According to r²SCAN+rVV10, a surface Ni atom (bonded to 6 Al and 4 Ni, and to I of the adsorbate; 0.1 Å below the adsorbate-free surface's top heavy atom; one of 2 alike) beside intact adsorbed TiI4 on clean (110) surface of NiAl (adsorbate coverage of 1.08 per nm²) (remark: at best metastable, as a reacted form is lower) has a shortest bond length Ni-Al of 2.46 Å, a longest bond length Ni-Al of 2.53 Å, a shortest bond length Ni-Ni of 2.83 Å, a longest bond length Ni-Ni of 2.89 Å and a bond length Ni-I (to the adsorbate) of 2.74 Å.